Computed values

In2SSe2 (space group C2/m, #12), isolated sheet, 2 ML | r2SCAN+D3(BJ) | effective mass of electrons: 0.18 m0
ordered GeS0.25Se0.75 (space group Cmc2_1, #36), isolated sheet, 1-layer slab | r2SCAN+rVV10 (remark: doubtful: it relaxed to a cell whose proportions differ from the given one's by over 8%) | effective mass of electrons: 0.27 m0
Cs2KIrH6 (space group Fm-3m, #225) | r²SCAN | effective mass of electrons: 0.81 m0
PtI2Br (space group C2/c, #15) | r²SCAN | effective mass of electrons: 0.43 m0
CrGe2F6 (space group P-1) | HSE | effective mass of electrons: 0.80 m0
Cu4AlGa2BS8 (space group C2, #5) | GGA-PBEsol (remark: doubtful: it relaxed to a cell whose proportions differ from the given one's by over 8%) | effective mass of electrons: 0.20 m0
GaSF (space group Pnnm, #58) | HISS | effective mass of electrons: 0.36 m0
Al2PAs (space group I-42d) | MS-PBEl (remark: doubtful) | effective mass of electrons: 0.32 m0